DFT results

β-zinc molybdate, Au-on-Mo substitution, 1 in 4; GGA-PBEsol; net magnetic moment of the simulation cell (spin only) 1 Bohr magnetons; maximum local spin moment 0.256 Bohr magnetons
In2Ga3P4Sb in P1, #1, neutral In vacancy defect (site 1 of 2), 30-atom cell; HISS (remark: doubtful); net magnetic moment of the simulation cell (spin only) 1 Bohr magnetons
MgCd3S3Se in P1, Bi substituting for Cd (next to 3 S and 1 Se), 1 in 12; PBEsol+SOC (remark: doubtful: the moment doesn't fit the electron count, so bands are partly filled on this k-mesh); net magnetic moment of the simulation cell (spin only) 0.718 Bohr magnetons; maximum local spin moment 0.223 Bohr magnetons; maximum on-site orbital magnetic moment (absolute value) 0.007 Bohr magnetons
KNaZn3O4 in Cm, neutral Zn vacancy (site 3 of 3), 27-atom cell; AM05; net magnetic moment of the simulation cell (spin only) 1.928 Bohr magnetons; maximum local spin moment 0.475 Bohr magnetons
chalcopyrite copper gallium telluride, Hf-on-Ga substitution, 1 in 8; r²SCAN; net magnetic moment of the simulation cell (spin only) 1 Bohr magnetons; maximum local spin moment 0.481 Bohr magnetons
InGaAlSb3 in P3m1, #156, Si-on-Al substitution (site 2 of 2), 25% Si; DFT-LDA (remark: doubtful); net magnetic moment of the simulation cell (spin only) 0.129 Bohr magnetons; maximum local spin moment 0.076 Bohr magnetons
ordered Zn0.25Cd0.75Se in P-43m, #215, vanadium-on-Zn substitution, 1 in 4; GGA-PBEsol; net magnetic moment of the simulation cell (spin only) 2.927 Bohr magnetons; maximum local spin moment 2.293 Bohr magnetons
MgVO3 in Cmcm, #63, N-on-O substitution (2-fold site), 1 in 24; DFT-LDA; net magnetic moment of the simulation cell (spin only) 6.995 Bohr magnetons; maximum local spin moment 1.101 Bohr magnetons